First-principles data

When P substituting for Sb in Zr5TaSb2 (space group C2/c) (1 in 8) is calculated with hybrid DFT (HSE06), the substitutional energy is -0.3 eV.
When the vanadium molybdenum phosphide VMoP<sub>2</sub> (space group #164) is calculated with MS1, the enthalpy of formation is -0.7 eV/atom.
We ran DFT-PBEsol on the Ca-Cu-Mg-Zn compound Ca<sub>3</sub>Cu<sub>7</sub>MgZn (space group #166) and found that its atomic volume is 17 Å³ per atom.
We ran PET-OMat-S (machine-learned potential) on the (001) surface of Pt3AgCu8 (space group C2/m) (12.8 Å film) (remark: doubtful: the cells may differ in a second way, such as a distortion that only some of them made, so their differences needn't come from the stated change) and found that its specific surface energy is 1.5 J m-2.
When the Sc-Pd-Cu compound Sc<sub>3</sub>PdCu<sub>8</sub> (space group #156) is calculated with DFT (r2SCAN), the length of lattice vector a is 4.918 Å and the c-axis lattice parameter is 8.082 Å.
When the (001) face of zirconium telluride ZrTe<sub>2</sub> (space group #12) (thickness t = 14.5 Å) is calculated with optB88-vdW, the density of states within about 0.2 eV of the Fermi energy is 0.372 states/eV per atom.
We ran hybrid DFT (HSE06) on the Au-Ga-Sn compound Au<sub>4</sub>Ga<sub>3</sub>Sn<sub>3</sub> (space group #156) and found that its enthalpy of formation is -0.2 eV/atom.
We ran SevenNet-l3i5 (machine-learned potential) on the (100) surface of In6P5As (space group C2) (6.3 Å film) and found that its specific surface energy is 0.6 J m-2.
We ran MVS on a (110) surface slab of Ti-Pd-Sn compound TiPd<sub>2</sub>Sn (thickness ≈ 9 Å) and found that its density of states within about 0.2 eV of the Fermi energy is 0.878 states/eV per atom.
When the (11-20) face of Ta-Mo compound Ta<sub>4</sub>Mo<sub>3</sub> (space group #160) (thickness t = 11.3 Å) is calculated with DFT-PBEsol, the work function Φ is 4.7 eV.
We ran DFT (r2SCAN) on the hafnium zirconium titanium nitride Hf<sub>5</sub>ZrTi<sub>2</sub>N<sub>4</sub> (space group #1) and found that its length of lattice vector a is 5.247 Å, its lattice parameter b is 6.151 Å and its c-axis lattice parameter is 6.151 Å.
When the (100) surface of LaPt3Sb (space group I4mm) (12.5 Å film) is calculated with mBEEF, the work function Φ is 4.0 eV.